DFT results

F at an interstitial site in low-density amorphous InGaZnO₄, ρ = 5.24 g cm⁻³, charge -1, as a fluoride ion, with F bonded to Ga at 2.11 Å, In at 2.17 Å, In at 2.25 Å | r2SCAN meta-GGA (remark: a learned potential made the glass) | highest defect-mode frequency in the harmonic, fixed-host approximation: 419 cm-1 | Bader charge q_Bader of that F: -0.80 e
a free-standing (010) film of 6 cation layers cut from monoclinic (P21/c) ZrO2, bare | r²SCAN+rVV10 (remark: this method missed its lab check) | (d_1,2 − d_bulk)/d_bulk for cation planes numbered from the surface (mean over both sides of the slab): -7.9 % | (d_2,3 − d_bulk)/d_bulk for cation planes numbered from the surface (mean over both sides of the slab): 2.0 % | (d_3,4 − d_bulk)/d_bulk for cation planes numbered from the surface (mean over both sides of the slab): -0.7 %
amorphous multicomponent oxide with In, Ga and Zn cations in a mole ratio of 1:2:1, In atom (neighbours O at 2.16, 2.16, 2.16, 2.18, 2.25 and 2.38 Å; nearest metal Zn at 3.08 Å; 6.13 Å from the defect) at an O vacancy (charge +1; the missing O was bonded to 1 In, 1 Ga and 1 Zn; nearest metals Ga at 1.9 Å, Zn at 2.0 Å, In at 2.6 Å, In at 3.1 Å and Ga at 3.4 Å) | r2SCAN meta-GGA (remark: not checked against measurements; a learned potential made the glass; this method's Ga and In couplings were 30 to 70% too small in two measured radicals; the isotropic part lacks core polarization; this form is never the stable one in HSE06) | ¹¹⁵In Fermi contact hyperfine coupling: 72.2 MHz | ¹¹⁵In A-tensor principal value (smallest by absolute value): 70.0 MHz | A_mid(¹¹⁵In) (hyperfine principal value of intermediate magnitude): 70.1 MHz | principal ¹¹⁵In hyperfine coupling constant of greatest magnitude: 76.6 MHz
amorphous SiO2 with 4.1 OH per nm², etch step (*O)3SiF + HCl(g) + H2O(g) → (*O)2SiClF + *OH + H2O(g) (HCl breaking the Si-O back bond, with H2O as the proton's relay), at the Si that starts bonded to F at 1.58, O at 1.60, O at 1.61 and O at 1.63 Å, whose 1.63 Å bond breaks, 1.45 nm² cell | r²SCAN+rVV10 (remark: not checked against measurements; one patch of a glass that a learned potential made; one site of one small amorphous model; the reference surface relaxed to a lower form; the surface is metastable, as it has a lower form) | total binding energy of the two coadsorbed reactants relative to the free molecules and surface (negative if bound): -1.08 eV | ΔE_rxn with reactants and products at infinite separation: -0.70 eV | reaction energy ΔE at the most favourable site found (isolated reactants to isolated products): -0.75 eV | energy of the adsorbed products relative to the separated reactants: -1.54 eV | E_des of the gaseous product: 0.84 eV
diamond cubic Si (space group Fd-3m), interstitial C next to interstitial N, charge 0, Cs symmetry, local vibrational mode: the 2nd highest of 6, shared by the defect's N and C | r2SCAN meta-GGA | angle between ⟨111⟩ and the displacement of the defect N atom: 11 degrees
gas-phase reaction Ru(PhEt)(C4H6) → Ru(C4H6) + PhEt, C4H6: butadiene, PhEt: ethylbenzene | a collision-limit estimate on PBE0-D3(BJ) (remark: not checked against measurements) | upper limit of log10 k∞ (k∞ in s⁻¹) at 200 °C: -13.1 | upper limit of log10 k∞ (k∞ in s⁻¹) at 300 °C: -7.3 | upper limit of log10 k∞ (k∞ in s⁻¹) at 400 °C: -3.3
SrRuO₃/t-PbTiO₃ (P4mm)/SrRuO₃ (001) junction with SrO-terminated electrodes at zero bias (short circuit), 9 cation planes thick, ending in TiO2, cubic perovskite SrRuO3 strained to fit the film, abrupt single-domain model, polarity named as it started, planes counted from the interface that the polarization points away from | r²SCAN+rVV10 (remark: not checked against measurements; the film lost most of its polarization as it relaxed) | layer-resolved density of states at E_F for cation layer 1: 0.013 per eV per cation | layer-resolved density of states at E_F for cation layer 2: 0.0016 per eV per cation | layer-resolved density of states at E_F for cation layer 3: 0.00022 per eV per cation | layer-resolved density of states at E_F for cation layer 4: 4.4e-05 per eV per cation | layer-resolved density of states at E_F for cation layer 5: 5.2e-05 per eV per cation | layer-resolved density of states at E_F for cation layer 6: 4.4e-05 per eV per cation
clean Ru(0001), reaction Ru(EtCp)2 → C14H17Ru* + H* (by C-H scission; Ru(EtCp)2 = bis(ethylcyclopentadienyl)ruthenium) at a full inhibitor layer of benzenethiol (bound by PhSH → C6H5* + S* + ½ H2; 1.9 per nm²), 1.57 nm² cell | rev-vdW-DF2//r²SCAN+rVV10 (remark: not checked against measurements; the inhibitors move aside, over an unknown barrier) | energy change of reaction from isolated reactants to adsorbed products: 1.02 eV